DFT results

hexagonal Ti4GaPb (No. 187) by LAK -> DOS within ~0.2 eV of EF 0.846 states/eV per atom
orthorhombic VAl (No. 63) by HSEsol -> DOS within ~0.2 eV of EF 0.318 states/eV per atom, average electron speed at the Fermi level 4.606 10⁵ m/s
tetragonal TiTaCo2Ge2 (No. 99) by PBEsol -> DOS within ~0.2 eV of EF 0.549 states/eV per atom, polycrystalline shear modulus in the Voigt-Reuss-Hill approximation 97.03 GPa, isotropic Young's modulus in the Voigt–Reuss–Hill (VRH) scheme 250.2 GPa, elastic stiffness coefficient c11 289.4 GPa, elastic stiffness coefficient c12 154.9 GPa, elastic stiffness coefficient c13 127.7 GPa
L10 MnAl, biaxially strained by -0.8% in the (110) plane by PBEsol -> DOS within ~0.2 eV of EF 0.541 states/eV per atom, average electron speed at the Fermi level 4.606 10⁵ m/s, near-EF spin polarization -39.43 %, largest on-site spin moment 2.287 μB, strain energy 1.231 meV per atom, average in-plane normal stress (+ tensile, − compressive) -1.834 GPa; vs lab value: unstrained MnAl (τ, P4/mmm): ordered moment 1.94 μB (for Mn)
hexagonal V4ZnC2Sb (No. 187) by r2SCAN+SOC -> DOS within ~0.2 eV of EF 0.778 states/eV per atom
cubic ScCu4Au (No. 216) by PBEsol+SOC -> DOS within ~0.2 eV of EF 0.557 states/eV per atom
orthorhombic ScInAuAl (No. 47), fixed ScInGaAl cell by LDA -> DOS within ~0.2 eV of EF 0.453 states/eV per atom
rhombohedral Hg3CdSSe3 (No. 160) by MS1 -> DOS within ~0.2 eV of EF 0.445 states/eV per atom
orthorhombic MoW3 (No. 71) by PBEsol -> DOS within ~0.2 eV of EF 0.490 states/eV per atom, average electron speed at the Fermi level 7.330 10⁵ m/s
TiV2CN2 (P3m1) by BEEF-vdW (remark: doubtful: the cells may be in different spin or electronic states, so their differences needn't come from the stated change) -> DOS within ~0.2 eV of EF 0.635 states/eV per atom
tetragonal Ti2GeAsTe2 (No. 115) by r2SCAN -> DOS within ~0.2 eV of EF 0.341 states/eV per atom
monoclinic MoP2 (No. 12), at 3 gigapascals by r2SCAN -> DOS within ~0.2 eV of EF 0.211 states/eV per atom